{"compound": "rhombohedral MoPbF₆", "space_group": "R3̄m", "method": "r²SCAN", "mass per unit volume [g/cc]": 6.260, "mean nearest-neighbour distance [Å]": 2.049, "lattice constant a [Å]": 7.276, "cell parameter along the c axis [Å]": 7.239, "average nearest-neighbor distance at the 12-coordinate Pb site [Å]": 2.756}
{"compound": "NaInMoF6", "space_group": "P312", "method": "GGA-PBEsol", "mass per unit volume [g/cc]": 3.666, "mean nearest-neighbour distance [Å]": 2.083, "lattice constant a [Å]": 5.797, "cell parameter along the c axis [Å]": 5.412, "average nearest-neighbor distance at the 6-coordinate Mo site [Å]": 1.962}
{"compound": "monoclinic Sn₂AgSb", "space_group": "P2/m", "system": "P2/m atomic arrangement with 67% mixed pairs", "method": "r²SCAN", "mass per unit volume [g/cc]": 7.310, "mean nearest-neighbour distance [Å]": 2.973}
{"compound": "monoclinic GaCd₂LiSe₃S", "space_group": "Cm", "system": "Cm atomic arrangement with 50% mixed pairs", "method": "HSE", "mass per unit volume [g/cc]": 4.706, "mean nearest-neighbour distance [Å]": 2.438, "lattice constant a [Å]": 11.96, "lattice constant b [Å]": 8.121, "cell parameter along the c axis [Å]": 8.290, "angle β between the conventional lattice vectors a and c [degrees]": 90.21}
{"compound": "hexagonal In₂BiScO₆", "space_group": "P6̄m2", "method": "HSE", "mass per unit volume [g/cc]": 6.861, "mean nearest-neighbour distance [Å]": 2.143, "lattice constant a [Å]": 3.585, "cell parameter along the c axis [Å]": 25.21, "average nearest-neighbor distance at the 6-coordinate Sc site [Å]": 2.245}
{"compound": "tetragonal PtRhSr₂Si₂", "space_group": "P4̄m2", "method": "r²SCAN", "mass per unit volume [g/cc]": 5.943, "mean nearest-neighbour distance [Å]": 2.681, "lattice constant a [Å]": 4.033, "cell parameter along the c axis [Å]": 9.093, "average nearest-neighbor distance at the 4-coordinate Pt site [Å]": 2.419}
{"compound": "rhombohedral SnCdSTe", "space_group": "R3m", "method": "GGA-PBEsol", "mass per unit volume [g/cc]": 6.460, "mean nearest-neighbour distance [Å]": 2.838, "lattice constant a [Å]": 8.319, "cell parameter along the c axis [Å]": 20.11}
{"compound": "tetragonal Al₄Ag₂PtCo", "space_group": "P4mm", "method": "GGA-PBEsol", "mass per unit volume [g/cc]": 8.338, "mean nearest-neighbour distance [Å]": 2.620, "lattice constant a [Å]": 2.922, "cell parameter along the c axis [Å]": 13.47, "average nearest-neighbor distance at the 8-coordinate Ag site [Å]": 2.786}
{"compound": "AuI3", "space_group": "P21/c", "method": "rev-vdW-DF2", "mass per unit volume [g/cc]": 6.340, "mean nearest-neighbour distance [Å]": 2.667, "lattice constant a [Å]": 7.068, "lattice constant b [Å]": 13.52, "cell parameter along the c axis [Å]": 7.087, "angle β between the conventional lattice vectors a and c [degrees]": 116.7}
{"compound": "rhombohedral SnZn₂Pb₂Se₅", "space_group": "R3m", "method": "GGA-PBEsol", "mass per unit volume [g/cc]": 7.423, "mean nearest-neighbour distance [Å]": 2.810, "lattice constant a [Å]": 4.044, "cell parameter along the c axis [Å]": 100.3, "average nearest-neighbor distance at the 6-coordinate Zn site [Å]": 2.705}
{"compound": "tetragonal PbSi₃C₂Ge₂", "space_group": "P4̄m2", "method": "r²SCAN", "mass per unit volume [g/cc]": 5.699, "mean nearest-neighbour distance [Å]": 2.184, "lattice constant a [Å]": 3.120, "cell parameter along the c axis [Å]": 13.79, "average nearest-neighbor distance at the 8-coordinate Pb site [Å]": 3.194}
{"compound": "tetragonal ordered Fe₂NiIn₀.₅Ga₀.₅", "space_group": "P4̄m2", "method": "r²SCAN", "mass per unit volume [g/cc]": 8.647, "mean nearest-neighbour distance [Å]": 2.514, "lattice constant a [Å]": 4.126, "cell parameter along the c axis [Å]": 5.927, "average nearest-neighbor distance at the 8-coordinate In site [Å]": 2.594}
{"compound": "rhombohedral Ga₄Mg₅Au", "space_group": "R3̄m", "method": "r²SCAN", "mass per unit volume [g/cc]": 5.190, "mean nearest-neighbour distance [Å]": 2.845, "lattice constant a [Å]": 3.175, "cell parameter along the c axis [Å]": 65.67, "average nearest-neighbor distance at the 12-coordinate Mg site [Å]": 3.015}
{"compound": "cubic SrCsH₃", "space_group": "Pm3̄m", "system": "+2% uniaxial deformation along [001]", "method": "GGA-PBEsol", "mass per unit volume [g/cc]": 3.303, "mean nearest-neighbour distance [Å]": 2.604, "shortest Cs–neighbor distance in the first coordination shell [Å]": 3.387, "maximum first-shell Cs–neighbour separation r_max [Å]": 3.426, "mean transverse normal strain [%]": -0.258}
{"compound": "orthorhombic Ir₂Ti", "space_group": "Cmcm", "method": "r²SCAN", "mass per unit volume [g/cc]": 16.39, "mean nearest-neighbour distance [Å]": 2.674, "lattice constant a [Å]": 2.822, "lattice constant b [Å]": 14.12, "cell parameter along the c axis [Å]": 4.398, "average nearest-neighbor distance at the 12-coordinate Ti site [Å]": 2.746}
{"compound": "orthorhombic ordered In₀.₅Ga₀.₅N", "space_group": "Cmmm", "method": "GGA-PBEsol", "mass per unit volume [g/cc]": 7.692, "mean nearest-neighbour distance [Å]": 2.339, "lattice constant a [Å]": 5.638, "lattice constant b [Å]": 11.41, "cell parameter along the c axis [Å]": 2.854, "first-shell ⟨d⟩ at the N site [Å]": 2.588}
{"compound": "monoclinic ordered InTe₀.₂₅S₀.₇₅", "space_group": "C2/m", "system": "Cm atomic arrangement with 0% mixed pairs", "method": "r²SCAN", "mass per unit volume [g/cc]": 5.279, "mean nearest-neighbour distance [Å]": 2.590, "lattice constant a [Å]": 9.567, "lattice constant b [Å]": 8.167, "cell parameter along the c axis [Å]": 11.00, "angle β between the conventional lattice vectors a and c [degrees]": 91.11}
{"compound": "monoclinic TaRbCl₆", "space_group": "C2/m", "method": "r²SCAN", "mass per unit volume [g/cc]": 3.405, "mean nearest-neighbour distance [Å]": 2.505, "lattice constant a [Å]": 8.037, "lattice constant b [Å]": 9.652, "cell parameter along the c axis [Å]": 6.281, "angle β between the conventional lattice vectors a and c [degrees]": 106.5}
{"compound": "monoclinic TaTiSe₄", "space_group": "C2/m", "method": "r²SCAN+rVV10", "mass per unit volume [g/cc]": 6.786, "mean nearest-neighbour distance [Å]": 2.567, "lattice constant a [Å]": 13.81, "lattice constant b [Å]": 3.520, "cell parameter along the c axis [Å]": 6.110, "angle β between the conventional lattice vectors a and c [degrees]": 116.2}
{"compound": "tetragonal Sn₈CdTlZn₆Ba₄", "space_group": "I4̄2m", "method": "r²SCAN", "mass per unit volume [g/cc]": 6.816, "mean nearest-neighbour distance [Å]": 2.941, "average nearest-neighbor distance at the 4-coordinate Cd site [Å]": 2.855}
{"compound": "orthorhombic ReWNb₂S₈", "space_group": "Amm2", "method": "r²SCAN+rVV10", "mass per unit volume [g/cc]": 6.098, "mean nearest-neighbour distance [Å]": 2.414, "lattice constant a [Å]": 12.17, "lattice constant b [Å]": 6.497, "cell parameter along the c axis [Å]": 11.19}
{"compound": "monoclinic Ni₃SbI₃", "space_group": "Pm", "method": "r²SCAN", "mass per unit volume [g/cc]": 6.316, "mean nearest-neighbour distance [Å]": 2.454, "lattice constant a [Å]": 6.497, "lattice constant b [Å]": 4.034, "cell parameter along the c axis [Å]": 6.861, "angle β between the conventional lattice vectors a and c [degrees]": 97.21}
{"compound": "orthorhombic ordered Y₂Si₀.₅Ge₀.₅Te", "space_group": "Imma", "system": "Imma atomic arrangement with 62% mixed pairs", "method": "r²SCAN", "mass per unit volume [g/cc]": 5.373, "mean nearest-neighbour distance [Å]": 2.945, "lattice constant a [Å]": 8.495, "lattice constant b [Å]": 12.08, "cell parameter along the c axis [Å]": 8.572}
{"compound": "rhombohedral CoCd₆", "space_group": "R3̄", "method": "GGA-PBEsol", "mass per unit volume [g/cc]": 9.424, "mean nearest-neighbour distance [Å]": 2.809, "lattice constant a [Å]": 7.848, "cell parameter along the c axis [Å]": 7.268, "average nearest-neighbor distance at the 12-coordinate Co site [Å]": 2.924}